First-principles data

| formula | space group | case | method | remark | ²⁷Al principal hyperfine constant Aii (smallest in magnitude) [MHz] | aluminum-27 A-tensor principal value ranked second by magnitude [MHz] | principal ²⁷Al hyperfine coupling of largest magnitude [MHz] |
|---|---|---|---|---|---|---|---|
| alpha-Al2O3 | - | Si_{Al}-C_{Al}, charge -1, spin 1/2, about C1 symmetry, nucleus: Al with 6 O at 1.83 to 2.10 Å, 3.13 Å from the atom with the most spin | HSE06 | the isotropic part lacks core polarization | 11.7 | 11.9 | 16.3 |
| wurtzite AlN | P63mc | Si on Al's site next to Zr on Al's site, charge 0, spin 1, about C1 symmetry, nucleus: Al with 4 N at 1.83 to 1.90 Å, 3.21 Å from the atom with the most spin | HSE06 | the isotropic part lacks core polarization | 12.8 | 13.9 | 15.6 |